First-principles data

With RPBE//r2SCAN+rVV10, we obtain for the reaction InMe3 → C3H8In* + H* (by C-H scission, with the H going to the surface's N; InMe3 = trimethylindium) on pristine TiN(100) (surface cell area 1.16 nm²) (remark: r2SCAN+rVV10 missed its lab check on barriers) an activation barrier (from the adsorbed state) of 1.37 eV and a transition-state energy (relative to the separated reactants) of 1.54 eV. Calculations on the reaction BuPO3H2 → O2P(OH)Bu* + H* (by O-H scission, opening one of the surface's Si-Si bonds; BuPO3H2 = butylphosphonic acid) on Si(100)-(2×1), with one H on each dimer atom (1.18 nm² cell) with HSE06-D3(BJ)//r2SCAN+rVV10 (remark: r2SCAN+rVV10 missed its lab check on barriers; a lower path may exist) yield an activation barrier (from the adsorbed state) of 1.06 eV and a transition-state energy (relative to the separated reactants) of 0.26 eV. With r2SCAN+rVV10, we obtain for the etch step (*O)3Sn(OH) + HF(g) → (*O)3SnF + H2O(g) (HF replacing OH; Sn in place of the reacting Si atom) on (101) surface of α-cristobalite SiO2 with a single-silanol density of 4.9 nm⁻² (cell area 1.63 nm²) (remark: this method missed its lab check on barriers; a higher saddle may lie on the way; the saddle covers only a later part of the step) an activation barrier (from the start of the path) of 0.30 eV, a transition-state energy (relative to the separated reactants) of -0.75 eV and an overall barrier (largest rise from any state to a later one, desorption included) of 0.95 eV. With HSE06-D3(BJ)//r2SCAN+rVV10, we obtain for the reaction BuSH → SBu* + H* (by S-H scission, opening one of the surface's Si-N bonds; BuSH = butanethiol) on β-Si3N4(0001) with Si-H and NH surface densities of 6.0 and 6.0 nm⁻² (surface cell area 1.50 nm²) (remark: r2SCAN+rVV10 missed its lab check on barriers; a lower path may exist) an activation barrier (from the adsorbed state) of 1.86 eV and a transition-state energy (relative to the separated reactants) of 1.19 eV. Calculations on the reaction H(g) + Cl* → HCl(g) (abstraction by a radical) at a surface Ge atom on Cl-covered Ge(001)-2×1 (2.56 nm² cell) with rev-vdW-DF2//r2SCAN+rVV10 (remark: r2SCAN+rVV10 missed its lab check on barriers) yield an activation barrier (from the adsorbed state) of 0.02 eV, a transition-state energy (relative to the separated reactants) of -0.05 eV, a reverse barrier (from the adsorbed products) of 1.33 eV and an overall barrier (largest rise from any state to a later one, desorption included) of 0.26 eV. Calculations on the etch step (*Ge)2(*GeH)SiF + HF(g) → (*Ge)2SiF2 + *GeH2 (HF breaking the Si-Ge dimer bond) on Si0.5Ge0.5(100)-(2×1), with one H on each dimer atom (at a site where one Si atom starts bonded to F at 1.61, Ge at 2.38, Ge at 2.39, Ge at 2.45 Å, 1.22 nm² cell) with r2SCAN+rVV10 (remark: this method missed its lab check on barriers; one random arrangement of the alloy) yield an activation barrier (from the adsorbed state) of 1.32 eV, a transition-state energy (relative to the separated reactants) of 1.00 eV and a reverse barrier of 2.47 eV. With optB88-vdW//r2SCAN+rVV10, we obtain for the reaction CF3COOH → O2CCF3* + H* on amorphous Al2O3 with 7.2 OH per nm² (1.11 nm² cell) (remark: r2SCAN+rVV10 missed its lab check on barriers; one patch of a glass that a learned potential made; other bonds change too; the slab has a lower form) an activation barrier (from the adsorbed state) of 0.12 eV and a transition-state energy (relative to the separated reactants) of -1.27 eV. With ωB97M-V//r2SCAN+rVV10, we obtain for the reaction N-H* + MoO2Cl2 → N-MoO2Cl* + HCl (first ligand exchange) on aminated monoclinic HfO2(001), with 3.8 bridging NH2 and 3.8 bridging OH per nm² (1.06 nm² cell) (remark: r2SCAN+rVV10 missed its lab check on barriers; a higher saddle may lie on the way; a lower path may exist) an activation barrier (from the adsorbed state) of 1.72 eV, a transition-state energy (relative to the separated reactants) of -0.28 eV, a reverse barrier (from an intermediate) of 1.06 eV and an overall barrier (largest rise from any state to a later one, desorption included) of 2.15 eV. Calculations on the reaction PhPO3H2 → C6H6O3P* + H* (by O-H scission; PhPO3H2 = phenylphosphonic acid) on clean W(110) (surface cell area 1.13 nm²) with optB88-vdW//r2SCAN+rVV10 (remark: r2SCAN+rVV10 missed its lab check on barriers) yield an activation barrier (from the adsorbed state) of 0.13 eV and a transition-state energy (relative to the separated reactants) of -3.43 eV.